Computed values

Formula & Symmetry & Theory & Remark & Energy of mixing from YNi5 and YRh5 in the P6/mmm structure [meV/atom] \\
\hline
YNi3Rh2 & P6/mmm & DFT (PBEsol) & doubtful: the cell and its end members may not have kept one structure & 27.79 \\
YNi2Rh3 & Cmmm & DFT (PBEsol) & doubtful: the cell and its end members may not have kept one structure & 4.254 \\